Calculated properties

formula & symmetry & system & theory & remark & result \\
\hline
bare ZnO(10-10) in the wurtzite structure & - & ordered monolayer of the amine C10H6F17N (R-NH2 → RNH2*, R = 1H,1H,2H,2H-perfluorodecyl), 1.99 molecules per nm², 1 per cell & optB88-vdW on rev-vdW-DF2 geometries & this kind of calculation missed its lab check; such changes were mostly too negative & Φ_coated − Φ_uncoated (step in E_vac at zero band bending) -1.17 eV \\
Al7GaN8 & Cm & Nb(Ga), an ordered alloy & DD-RSH-CAM & - & highest thermodynamically stable charge state 2 e; minimum stable charge q_min -1 e \\
argutite (GeO2) & - & Mo(Ge), net spin 0 μB at charge +2 and 1 μB at charge +1 & DD-r²SCAN & such values missed their lab check & free-to-bound emission linewidth at 0 K (electron capture in charge state +2) 0.59 eV \\
surface step IrF6* + B* → IrF5* + BF* on an Ir(111) slab carrying 21.3 preadsorbed B atoms per nm² & - & 1.03 nm² cell & rev-vdW-DF2 & this method missed its lab check on clean surfaces' barriers; the surface itself rearranges; an adsorbed state may be short-lived; the search may have missed a lower arrangement of the layer; the barrier may be too low, as DFT didn't follow the whole path; only an estimate, as no saddle converged & Ea relative to separately adsorbed reactants 1.02 eV \\
Al3Ti & I4/mmm & vacancy-assisted Ru migration, starting from Ru on Al's site and a vacancy of Al, whose lowest pair has Ru moved to Ti's site & optB86b-vdW on r²SCAN geometries & the same calculation in r2SCAN missed its lab check; an upper bound & activation energy of diffusion at a fixed vacancy concentration 0.65 eV \\
amorphous In-Zn-O with In:Zn = 1:2 & - & O atom (bonded to 1 In and 3 Zn; 3.02 Å from the defect) at an O vacancy holding two H (charge +2; as one H on metal and a hydroxyl; the missing O was bonded to 2 In and 2 Zn; nearest metals Zn at 1.9 Å, In at 2.4 Å, Zn at 2.7 Å, In at 2.7 Å and Zn at 3.1 Å) & DFT (r2SCAN) & not checked against measurements; a learned potential made the glass; without the cell's charged background, about 0.2 eV higher per unit of positive charge; with the core hole its sign may differ & initial-state O 1s core-level binding energy shift relative to the O average in the defect-free film 0.40 eV; O 1s binding energy shift without final-state effects, relative to the same atom in the absence of the defect 0.36 eV \\
gas-phase oxidative addition of HF to RhCl3 to form RhHCl3F & - & - & transition-state theory with Eckart tunneling on CCSD(T)//ωB97X-D3(BJ) & the same calculation in ωB97M-V missed its lab check on rates; a ground state's spin is unsure; part of the path wasn't followed, so the barrier may be higher; needs a change of spin, so may be far slower; may be far slower at low pressure; a path in another spin may be far faster; its basis overbinds saddles with such heavy atoms, so the barrier is probably too low & log10 k_HPL (triplet pathway, T = 100 °C, k in cm³/molecule/s) -36.5; log10 k_HPL (triplet pathway, T = 200 °C, k in cm³/molecule/s) -31.3; log10 k_HPL (triplet pathway, T = 300 °C, k in cm³/molecule/s) -27.9; log10 k_HPL (triplet pathway, T = 400 °C, k in cm³/molecule/s) -25.5 \\
rutile-phase TiO2 doped substitutionally with 1 Pb in place of Ti and interstitially with 2 H per 16 formula units & - & lowest arrangement found, stress-free, space group P1, the ideal rutile cell's axes a ≤ b & r²SCAN+rVV10 & this method missed its lab check; the rutile cell can't hold a distortion that may lower it; undoped rutile TiO2 comes out much too soft & ω_soft (E ∥ a) 63 cm-1; b-axis soft-mode frequency 171 cm-1; soft phonon frequency for polarization along c 74 cm-1; fraction of the a-axis ionic permittivity due to the soft mode 0.21; relative contribution of the soft mode to the lattice dielectric constant along b 0.12; soft-mode fraction of the ionic dielectric constant along c 0.27 \\
Cu/Ni(111) (single adatom, 1.5% biaxial tensile strain) & - & - & RPBE & - & shortest distance to an Ni atom at the transition state of the lowest-barrier hop 2.35 Å; adatom height at the transition state of the easiest hop, relative to the clean surface's outermost atom 1.89 Å; Bader charge at the saddle point for the most favorable hop 0.06 e; absolute value of the Hirshfeld-projected spin moment on the adatom, easiest-hop TS 0.04 μ_B \\
Si(001)/SiO2 system & - & Si dangling bond (backed by three Si, a centre of the Pb family) with added H near the interface, 1.0 Å into the Si from interface 1 & hybrid DFT (HSE06) & one site in one model & spin-only total magnetic moment of the supercell, charge state 0 0.00 μ_B \\
gas-phase oxidative addition of SiH2Cl2 to (acetylacetonato)(1,5-cyclooctadiene)rhodium, giving Rh(SiH2Cl)(acac)(cod)Cl & - & acac: acetylacetonate, cod: 1,5-cyclooctadiene & ωB97M-V//ωB97X-D3(BJ) & this method missed its lab check on activation energies; a lower saddle may exist & activation enthalpy at 298 K relative to the separated reactants on the singlet surface 59.7 kJ mol⁻¹ \\
Rh(CH2CHCH2)3 adsorbed on Rh(111) precovered with 3.8 N per nm² & - & 1.57 nm² cell & rev-vdW-DF2 & this method missed its lab check on clean surfaces; it may split as it lands; it binds differently on the clean surface & weakening of adsorption relative to the clean surface (positive if weaker) 0.36 eV \\
amorphous 4:1:1 indium-gallium-zinc oxide & - & O atom (bonded to 2 In and 1 Ga; 3.13 Å from the defect) at interstitial H (charge -1; as a hydroxyl; nearest metals In at 2.5 Å, In at 2.7 Å, In at 2.8 Å, In at 3.2 Å and In at 3.3 Å) & LAK on r²SCAN geometries & such values missed their lab check; a learned potential made the glass; metals trap two of the electrons, and in HSE06 such forms are almost never as stable as charge +1; includes a lasting rearrangement of the glass & ¹⁷O quadrupolar coupling constant C_Q 4.98 MHz \\
unpassivated (110) face of rutile-structured SnO2 & - & ordered monolayer of the alcohol C12H26O (R-OH → RO* + H*, R = dodecyl, H* on a surface anion) & rev-vdW-DF2 & this kind of calculation missed its lab check; sensitive to the slab's thickness; at one density or more, protons moved, so the layer isn't quite the equation's product & packing density with the lowest energy per molecule among 2.33, 3.11 and 4.66 2.33 molecules/nm² \\
adsorbate-free AlSb(110) & - & reaction AsH2C(CH3)3(g) → AsHC(CH3)3* + H* (dissociative adsorption; AsHC(CH3)3 goes to the Al atom and H to the Sb atom) at two bonded surface atoms (bare Al and bare Sb), 1.61 nm² cell & r²SCAN+rVV10 & - & Bader charge of the reacting Sb atom at the transition state -1.31 e; Bader charge of the reacting Al atom at the transition state 1.83 e; Bader charge of the reacting As atom at the transition state -0.03 e; Bader charge of the reacting H atom at the transition state -0.10 e \\
the reaction NH3* → NH2* + H* on Al-terminated Ni2Al3(10-11) & - & - & harmonic transition-state theory on RPBE//rev-vdW-DF2 & - & log10 k_fwd (s⁻¹) at 200 °C 5.0; log10 k_fwd (s⁻¹) at 300 °C 6.3; log10 k_fwd (s⁻¹) at 400 °C 7.2; base-10 logarithm of the per-site reverse rate constant in s⁻¹ at 300 °C and unit coverages -1.7; log10 of the probability of reaction per surface impingement from the gas at 300 °C -2.9 \\
amorphous 10:1:1 indium-gallium-zinc oxide & - & H atom (of a hydroxyl; nearest O at 0.969 and 2.59 Å; its O has Zn at 2.09 Å (which has 5 O), In at 2.20 Å (6 O), In at 2.29 Å (5 O)) at interstitial H (charge -1; as a hydroxyl; nearest metals Zn at 2.5 Å, In at 2.6 Å, In at 2.8 Å, In at 2.9 Å and In at 3.3 Å) & LAK on r²SCAN geometries & such values missed their lab check, which had only other elements; a learned potential made the glass; it may ionize in a larger cell; metals trap two of the electrons, and in HSE06 such forms are almost never as stable as charge +1 & C_Q (e²qQ/h) of ²H 0.292 MHz; asymmetry ηQ of the quadrupole coupling tensor 0.03 \\
rutile TiO2 & P42/mnm & Mo on Ti's site, charge -1, spin 3/2, about D2h symmetry, nucleus: Ti with 6 O at 1.92 to 2.00 Å, 3.56 Å from the atom with the most spin, mean of 4 alike & hybrid DFT (HSE06) & hardly checked against measurements for such a metal; the orbital term is left out, and may be large & ⁴⁷Ti anisotropic hyperfine coupling b (A∥ = a + 2b) -0.25 MHz \\
amorphous Ga-Zn-O with Ga:Zn = 1:5 & - & O atom (bonded to 4 Zn; 2.70 Å from the defect) at an O vacancy holding one H (charge -1; as H on metal; the missing O was bonded to 4 Zn; nearest metals Zn at 1.6 Å, Zn at 1.8 Å, Zn at 1.8 Å, Zn at 2.5 Å and Zn at 3.4 Å) & DFT (r2SCAN) & not checked against measurements; a learned potential made the glass; metals trap two of the electrons, and in HSE06 such forms are almost never as stable as charge +1; without the cell's charged background, about 0.2 eV higher per unit of positive charge; with the core hole its sign may differ & initial-state O 1s core-level binding energy shift relative to the O average in the defect-free film 0.29 eV; O 1s binding energy shift without final-state effects, relative to the same atom in the absence of the defect 0.10 eV \\
palladium in place of an tantalum atom in amorphous Ta50N32O18 & - & mean over sites & PBEsol on r²SCAN geometries & not checked against measurements; a learned potential made the glass; some hops end in hardly any well; sites were chosen for an easy hop of the host's atom & hopping barrier to a neighbouring vacant Ta site 1.83 eV \\
Si-N bond breaking by acid hydrolysis (H3O⁺ in water, Si3N4 cluster model Si(NHSiH3)F2-NHSiH3) & - & 3 further explicit waters, etchant at 1 mol/L, a second alternative to the lowest path found, associative path & ωB97M-V/SMD//B3LYP-D4 & this method missed its lab check; ωB97M-V's Si-N barriers are far below those from measured etch rates & Gibbs free energy barrier at 25 °C (largest rise from the reactants or any preceding minimum) 60.0 kJ mol⁻¹ \\
a single Na adatom on bare NiSi(010), in the setting Pnma, whose b is the shortest axis & - & - & r²SCAN+rVV10 & the thin slab distorts; the surface is metastable, as it has a lower form & nearest Ni neighbor distance at the minimum-energy binding site 2.87 Å; zad − z_top(clean) at the lowest-energy site 1.92 Å; Bader charge at the most stable site 0.84 e; absolute value of the Hirshfeld-projected spin moment on the adatom, most stable site 0.00 μ_B \\
a shorted capacitor of polar (Pca21) Hf0.5Zr0.5O2 (001) between ZrN(001) electrodes & - & 8 cation planes thick, ordered alloy, rock-salt ZrN strained to fit the film, abrupt single-domain model, polarization counted from cubic fluorite & TASK on r²SCAN+rVV10 geometries & not checked against measurements & out-of-plane electric field Ez inside the film (negative if antiparallel to P) -0.1 MV/cm \\
gaseous TaF5(NMe3) & - & name: pentafluoro(trimethylamine)tantalum & binary-encounter-Bethe (BEB) theory on G0W0 levels//ωB97X-D3(BJ) & not checked against measurements & peak total electron-impact ionisation cross-section 19.9 Å²; energy of the electron-impact ionisation cross-section maximum 98 eV \\